First-principles data

Formula; Space group; System; Theory; Remark; Result
Si2GeSn; P3m1; +1.6% uniaxial strain along [11-20]; PET-MAD-S 1.6 (machine-learned potential); -; "total energy per atom referenced to zero strain 1.679 meV/atom; stress along the uniaxial loading direction (positive for tension) 1.466 GPa"
CdHgBe3Se5; Imm2; +2.4% uniaxial strain along [100], other dimensions held; vdW-DF2; doubtful: it includes the strain energy of another functional's geometry; total energy per atom referenced to zero strain -5.383 meV/atom
WMoSe4; P-6m2; -1.2% biaxial strain in the (0001) plane; GFN1-xTB (tight binding); -; "total energy per atom referenced to zero strain 3.065 meV/atom; mean in-plane normal stress in the tension-positive convention -2.169 GPa"
Cu2ZnHfS4; I-4; +1% uniaxial strain along [110]; PET-OMAD-S (machine-learned potential); -; "total energy per atom referenced to zero strain 0.296 meV/atom; stress along the uniaxial loading direction (positive for tension) 0.549 GPa"
Ge3Si3N8; C2; +2.4% uniaxial strain along [001], other dimensions held; GGA-PBEsol; -; "total energy per atom referenced to zero strain 5.979 meV/atom; stress along the uniaxial loading direction (positive for tension) 7.634 GPa"
InGa3AlSb5; R3m; -2% biaxial strain in the (0001) plane; PET-OMAD-S+D3(BJ) (machine-learned potential); -; "total energy per atom referenced to zero strain 7.757 meV/atom; mean in-plane normal stress in the tension-positive convention -2.203 GPa"
InGaAl2Se6; Cm; +1.2% biaxial strain in the (001) plane; PET-MAD-S 1.6+D3(BJ) (machine-learned potential); -; "total energy per atom referenced to zero strain 2.006 meV/atom; mean in-plane normal stress in the tension-positive convention 0.969 GPa"
TiSiO4; Cmmm; +2% uniaxial strain along [001], other dimensions held; GGA-PBE; -; "total energy per atom referenced to zero strain 5.808 meV/atom; stress along the uniaxial loading direction (positive for tension) 10.24 GPa"
MgLa2O4; I4/mmm; +1.6% biaxial strain in the (001) plane; LAK; -; "total energy per atom referenced to zero strain 4.509 meV/atom; mean in-plane normal stress in the tension-positive convention 3.566 GPa"
Hf2ZrTiS8; P2/m; +2.25% shear strain between [010] and [001]; LDA; -; "total energy per atom referenced to zero strain 0.549 meV/atom; shear stress component 0.385 GPa"
PbSb2O6-type calcium metaantimonate; -; +2.25% uniaxial strain along [1-100], other dimensions held; SevenNet-0 (machine-learned potential); -; "total energy per atom referenced to zero strain 4.655 meV/atom; stress along the uniaxial loading direction (positive for tension) 4.723 GPa"
Zn2PCl; P3m1; -3.6% biaxial strain in the (0001) plane; PBE+D3(BJ); -; "total energy per atom referenced to zero strain 26.59 meV/atom; mean in-plane normal stress in the tension-positive convention -5.631 GPa"
InAlO3; P63/mmc; +2% biaxial strain in the (10-10) plane; GGA-PBE; -; "total energy per atom referenced to zero strain 7.955 meV/atom; mean in-plane normal stress in the tension-positive convention 5.557 GPa"
Li2TaNbO6; R-3; +1% uniaxial strain along [11-20]; GGA-PBEsol; -; "total energy per atom referenced to zero strain 0.616 meV/atom; stress along the uniaxial loading direction (positive for tension) 2.191 GPa"
CdSnO3 (cadmium metastannate); Cm; +1% biaxial strain in the (100) plane; GGA-PBE; -; "total energy per atom referenced to zero strain 2.252 meV/atom; mean in-plane normal stress in the tension-positive convention 2.876 GPa"
Cs2NaBiI6; Fm-3m; -0.75% biaxial strain in the (111) plane; PET-MAD-S 1.6 (machine-learned potential); -; "total energy per atom referenced to zero strain 0.323 meV/atom; mean in-plane normal stress in the tension-positive convention -0.160 GPa"